DFT results

With CCSD(T)//ωB97X-D3(BJ), we obtain for the gas-phase dissociative electron attachment e⁻ + InMe(tBu) → InMe⁻ + tBu (remark: not checked against measurements) a thermochemical threshold energy at 0 K of 0.53 eV.

Calculations on Ni/Si-terminated NiSi(111) with adsorbed SiFI3 with detailed balance with unit sticking on optB88-vdW//rev-vdW-DF2 (remark: the same calculation in rev-vdW-DF2 missed its lab check on binding energies) yield a log10 of the desorption rate constant in s⁻¹ (200 °C) of 9.1, a log10 of the desorption rate constant in s⁻¹ (300 °C) of 10.5 and a log10 of the desorption rate constant in s⁻¹ (400 °C) of 11.4.